| Formula | Space group | Case | Functional | Formation enthalpy [eV atom⁻¹] |
|---|---|---|---|---|
| ordered Li4Sn0.5Si0.5 | P4/m | - | DFT (r2SCAN) | -0.30 |
| Ni4P3Si | Pm | NSP calculation | DFT (r2SCAN) | -0.42 |
| AgCs2F6Fe | Fm-3m | - | DFT (r2SCAN) | -2.58 |
| As4Cu3La3 | I-43d | - | DFT (r2SCAN) | -1.03 |
| F4MnNi | P-421m | - | hybrid DFT (HSE06) | -2.70 |
| Fe3O8Pb2 | C2/m | - | DFT (r2SCAN) | -1.33 |
| CsSc2Au2 | I4/mmm | - | DFT-PBE | -0.28 |
| F2Ni5O10V2 | P1 | - | r2SCAN+rVV10 | -1.84 |
| Ba2BiTaN2 | P21/m | no spin | r2SCAN+rVV10 | -1.16 |
| Ac2NiCoO6 | P4/mmm | - | r2SCAN+U | -2.52 |
| AcCl5Cs2 | Cmcm | NSP calculation | DFT-PBE | -2.31 |
| K2O6TeTi | P4mm | - | hybrid DFT (HSE06) | -1.89 |
| INNb | P4/nmm | - | r2SCAN+D4 | -0.81 |
| TlYS2 | P63/mmc | - | DFT (r2SCAN) | -1.69 |
| LaNb3O6 | Immm | - | DFT (r2SCAN) | -2.86 |
| Ag2I4Te | P42/mnm | - | DFT (r2SCAN) | -0.18 |
| ScTiV2B6 | Amm2 | - | DFT (r2SCAN) | -0.91 |
| Cs2RbTe2 | R-3m | - | r2SCAN+rVV10 | -1.14 |
| Be2Cl2LiP | P-3m1 | - | r2SCAN+rVV10 | -1.21 |
| Cs3NiO6 | P-1 | - | r2SCAN+U | -1.11 |
| Cu2S4SnTl2 | Ibam | - | r2SCAN+rVV10 | -0.41 |
| F12NaNi3 | R-3 | - | r2SCAN+U | -1.79 |
| B4CeRu4 | P42/n | - | DFT (r2SCAN) | -0.55 |
| Ba6MgO2Sn | Fm-3m | - | r2SCAN+rVV10 | -1.39 |